First-principles data

Sc6GeS5 (C2/m) / r²SCAN / density of states within about 0.4 eV of the Fermi level: 0.441 states/eV per atom